When BaSrTi2O6 (Fm-3m) is calculated with DFT-PBEsol (remark: doubtful: it includes the strain energy of another functional's geometry), the formation energy referenced to the I4/mcm phases of SrTiO$_3$ and BaTiO$_3$ is 7.590 meV per atom.